Computed values

Compound  Symmetry  System  experiment  Theory  Calculated band gap [eV]
12H polytype of CdI2  P-3m1  -  CdI2 (phase not stated): band gap 3.1 eV (bulk)  r²SCAN+D4  2.76
monoclinic Hg2 Se1 Te2 Zn1  Cm  (010)-oriented surface, thickness t = 6.6 Å  -  HSE06  1.79